Calculated properties

Al3B2N5 in R3m, neutral N vacancy (site 5 of 5), 40-atom cell, from the pure elements | r2SCAN+rVV10 | defect formation energy: 5.83 eV
NbWS$_4$ in P1, neutral interstitial H, 36-atom cell, from the pure elements | r2SCAN+D3(BJ) | defect formation energy: -0.15 eV
InGa3Al3Sb7 in Imm2, neutral Al-on-Ga antisite (site 3 of 3), 28-atom cell, from the pure elements | AM05 (remark: doubtful: it includes the strain energy of another functional's geometry) | defect formation energy: 0.10 eV
Sr$_2$NiCu in R3m, neutral Ni-site vacancy, 28-atom cell, from the pure elements | BEEF-vdW (remark: doubtful: it includes the strain energy of another functional's geometry) | defect formation energy: 0.49 eV